We ran SevenNet-0 (machine-learned potential) on HfO4Sn in R-3m and found that its average volume per atom is 11 Å³ per atom.

When PbSSeSn in Pmc2_1 is calculated with rVV10, the average volume per atom is 28 Å³ per atom.

When diiron silicide in P6_3/mmc is calculated with DFT (PBEsol), the total magnetic moment per atom is 1.0 μ_B/atom.

We ran DFT (PBE) on Ga3Sn in Cm (remark: doubtful: it includes the strain energy of another functional's geometry) and found that its E_form is 0.1 eV/atom.

We ran r2SCAN meta-GGA on CSi4 in Cm and found that its lattice constant a is 6.111 Å, its unit-cell parameter b is 3.528 Å, its cell length c is 14.90 Å, its mass per unit volume is 2.595 g/cm³, its average nearest-neighbor distance ⟨d_NN⟩ is 2.093 Å and its β angle of the conventional unit cell is 97.85 degrees.

We ran r2SCAN meta-GGA on 4H-SiC in P63mc (+4.5% biaxial strain in the (0001) plane, other dimensions held) and found that its strain energy per atom is 73.86 meV/atom and its mean in-plane stress (negative in compression) is 22.99 GPa.

We ran DFT (PBE) on AlGaSnO5 in P2/m and found that its average volume per atom is 12 Å³ per atom.

We ran DFT-LDA on h-magnesium monoxide in P6_3/mmc (+0.75% [0001] uniaxial strain) and found that its strain energy per atom is 0.457 meV/atom and its uniaxial normal stress (compression negative) is 1.798 GPa.